Computed values

Y5IrIn4 [P4/mmm, No. 123]
functional: r²SCAN
Fermi-level density of states: 0.45 per eV per atom